First-principles data

| crystal | case | method | remark | initial-state Ga 1s binding-energy shift (relative to its element's mean in the defect-free film) [eV] | initial-state Ga 1s binding-energy shift (relative to the same atom without the defect) [eV] |
|---|---|---|---|---|---|
| InGaZnO4 in the amorphous state | Ga atom (bonded to 4 O; 3.03 Å from the defect) at interstitial H (charge -1; as H on metal; nearest metals In at 1.8 Å, In at 2.0 Å, Ga at 3.0 Å, Ga at 3.0 Å and In at 3.1 Å) | r2SCAN meta-GGA | not checked against measurements; a learned potential made the glass; usually not the lowest form at this charge; includes a lasting rearrangement of the glass; without the cell's charged background, about 0.2 eV higher per unit of positive charge; with the core hole its sign may differ | -0.37 | -0.19 |